Simulation summary

Bi1 Mg3 Sb1 (P3m1, trigonal) by DFT (r2SCAN) => density 4.96 g/cm³, energy above competing phases 16 meV/atom, cohesive energy 2.40 eV/atom
Al1 Cu7 (Fm-3m, cubic) by DFT (r2SCAN) => calculated band gap 0.00 eV
Ti6SiC4 (P63/mmc) by DFT (r2SCAN) => formation energy -0.89 eV/atom
Mg1 P1 Sb1 Si1 (I212121, orthorhombic) by r2SCANh => calculated band gap 1.50 eV
Ag1 Cd3 Sc4(103) slab (P4/mmm, tetragonal) by DFT (r2SCAN) => surface energy 1.32 J/m2
HfGeS (P4/nmm) by DFT (r2SCAN) => density 9.02 g/cm³, energy above competing phases -42 meV/atom, cohesive energy 5.58 eV/atom, states at Fermi level 0.13 per eV per atom; vs measured: density 9.09 g/cm³ (tetragonal, X-ray density)
IrTe2 (P-3m1) by r2SCAN+D4 => density 10.14 g/cm³, states at Fermi level 0.57 per eV per atom; vs measured: density 10.3 g/cm³ (X-ray density)
Ir1 O5 V1 (C2/c, monoclinic) by r2SCANh => net magnetic moment 0.00 μB/atom